Calculated properties

Task: estimate the HISS result for a neutral vacant tantalum site (Va$_{Ta}$) (8-fold site) in Ta$_5$Si$_3$N [No. 193] (36 atoms/cell).
Answer: density of states within about 0.4 eV of the Fermi energy 0.298 states/eV per atom

Q: What does PBEsol give for a copper dopant on a zinc site (Cu$_{Zn}$) in UNi$_4$Zn [No. 216] (substitution level 1/4)?
A: The density of states within about 0.4 eV of the Fermi energy is 1.282 states/eV per atom.

Q: What does r2SCAN+rVV10 give for neutral aluminum on the iron site (Al$_{Fe}$) (14-fold site) in Fe$_6$Al$_2$B [No. 189] (27 atoms/cell)?
A: The density of states within about 0.4 eV of the Fermi energy is 0.485 states/eV per atom, the spin polarization around the Fermi energy is -56.87 %, the net spin magnetization integrated over the cell is 40.02 Bohr magnetons and the largest atomic spin magnetic moment is 2.642 Bohr magnetons.

Task: estimate the r²SCAN result for a cobalt dopant on a platinum site (Co$_{Pt}$) in MnPt$_2$Sn$_4$ [No. 166] (substitution level 1/8).
Answer: density of states within about 0.4 eV of the Fermi energy 0.330 states/eV per atom, spin polarization around the Fermi energy 1.04 %, net spin magnetization integrated over the cell 15.3 Bohr magnetons and largest atomic spin magnetic moment 4.024 Bohr magnetons

Q: What does rMS-RPBEl give for a vanadium dopant on a tungsten site in α-WP$_2$ (with 8.33% vanadium)?
A: The density of states within about 0.4 eV of the Fermi energy is 0.331 states/eV per atom.

Task: estimate the r²SCAN result for a tantalum dopant on a niobium site (Ta$_{Nb}$) (next to 6 Nb, 5 Si and 4 Ti) in Ti$_5$Nb$_5$Si$_6$ [No. 38] (substitution level 1/10).
Answer: density of states within about 0.4 eV of the Fermi energy 0.736 states/eV per atom

Q: What does OFR2 give for a lead dopant on an aluminum site (Pb$_{Al}$) in Sr$_2$PdZnAl$_6$ [No. 148] (substitution level 1/24)?
A: The density of states within about 0.4 eV of the Fermi energy is 0.311 states/eV per atom.

Task: estimate the r2SCAN+SOC result for a neutral vacant palladium site (Va$_{Pd}$) in CaLaPd$_2$As$_2$ [No. 164] (24 atoms/cell).
Answer: density of states within about 0.4 eV of the Fermi energy 0.327 states/eV per atom